Q: What does r2SCAN give for a (100)-oriented surface of Mn4Sn3 [No. 62]?
A: The surface energy is 1.03 J/m2.

Task: estimate the r2SCAN result for a (20-21)-oriented surface of GaHf3N2 [No. 194].
Answer: surface energy 1.85 J/m2

Q: What does r2SCAN give for a (110)-oriented surface of LuAG [No. 230]?
A: The surface energy is 2.40 J/m2.

Q: What does r2SCAN give for a (001)-oriented surface of praseodymium scandate [No. 62]?
A: The surface energy is 1.46 J/m2.

Task: estimate the r²SCAN+U+rVV10 result for a (011)-oriented surface of Cu3O4 [No. 2].
Answer: surface energy 1.13 J/m2

Q: What does r²SCAN+rVV10 give for the (301) surface of IrSb3 [Im-3] (remark: may be polar)?
A: The surface energy is 1.36 J/m2.

Task: estimate the r2SCAN result for a (01-4)-oriented surface of scandium zirconate [No. 2].
Answer: surface energy 1.15 J/m2

Task: estimate the r2SCAN result for a (213)-oriented surface of Ga4Ge3Ni16Ta6 [No. 139] (without spin polarization).
Answer: surface energy 2.25 J/m2

Q: What does r2SCAN give for a (100)-oriented surface of Ge2S6Th7 [No. 225]?
A: The surface energy is 0.81 J/m2.

Task: estimate the r2SCAN result for the (0001) surface of Ti3Zn2N2 [P-3m1].
Answer: surface energy 1.36 J/m2

Q: What does r²SCAN+rVV10 give for a (10-17)-oriented surface of AlNaP2Sn [No. 160]?
A: The surface energy is 0.80 J/m2.

Q: What does r2SCAN give for the (010) surface of Cd15Zn16AlPTe31 [Cm]?
A: The surface energy is 0.28 J/m2.

Q: What does r2SCAN give for a (01-18)-oriented surface of C2MgN2Zr3 [No. 166]?
A: The surface energy is 1.43 J/m2.

Task: estimate the r²SCAN+rVV10 result for the (110) surface of CdSiN2 [Pna21] (remark: may be polar).
Answer: surface energy 2.16 J/m2

Q: What does r²SCAN+rVV10 give for a (100)-oriented surface of SSeTa [No. 62]?
A: The surface energy is 0.17 J/m2.

Task: estimate the r2SCAN result for a (011)-oriented surface of brownmillerite In2O5Sr2.
Answer: surface energy 1.19 J/m2

Q: What does r²SCAN+rVV10 give for a (01-12)-oriented surface of 1T-molybdenum disulfide (remark: perhaps lowered by a distortion)?
A: The surface energy is 0.27 J/m2.

Task: estimate the r2SCAN result for the (-111) surface of LiAg4Cd7In4Se15I [P1].
Answer: surface energy 0.37 J/m2

Q: What does r²SCAN+U+rVV10 give for the (001) surface of CuV2O6 [P-1]?
A: The surface energy is 0.27 J/m2.

Q: What does r2SCAN give for a (001)-oriented surface of Al5Co8Ga2Y9 [No. 6]?
A: The surface energy is 1.26 J/m2.

Task: estimate the r2SCAN result for a (010)-oriented surface of Al2CaMgN6Si2 [No. 7].
Answer: surface energy 1.75 J/m2

Task: estimate the r²SCAN+U result for a (0001)-oriented surface of B2HfNiO6 [No. 148].
Answer: surface energy 1.05 J/m2

Task: estimate the r2SCAN result for a (100)-oriented surface of AuLiO2 [No. 12] (remark: perhaps lowered by a distortion).
Answer: surface energy 0.38 J/m2

Task: estimate the r2SCAN result for a (01-12)-oriented surface of Bi13O24Y3 [No. 146].
Answer: surface energy 0.56 J/m2